DFT results

amorphous SiO2 on amorphous InGaZnO4 (model 2), O atom (bonded to 1 Si at 1.60 Å and 1 In at 2.08 Å with an angle of 135°; 2.4 Å from the defect's centre; 0.7 Å into the amorphous SiO2 from the interface) at interstitial H (charge +1; 0.6 Å into the amorphous InGaZnO4 from the interface) in a stack by r²SCAN ΔSCF on HSE06 geometries (remark: atoms' shifts narrowly missed their lab check; one small model of the interface; atoms move off their sites; includes this model's interface dipole) → core-level O 1s binding-energy shift (relative to the mean line inside the amorphous InGaZnO4 without the defect) 1.28 eV